Computed values

crystal & space group & case & functional & result \\
\hline
Sc2Mg2Ni intermetallic & I4/mmm & (105) surface plane, nonmagnetic calculation & r2SCAN & surface energy 1.05 J/m2 \\
Fe8Co2Ga intermetallic & C2/m & (11-1) surface plane & r2SCAN & surface energy 2.53 J/m2 \\
silver scandium sulfide (AgScS2) & R3m & - & HSE06+D3 & volume 20.0 Å³/atom \\
Cu3Co3Te2O12 & I213 & - & r2SCAN+U & volume 11.0 Å³/atom \\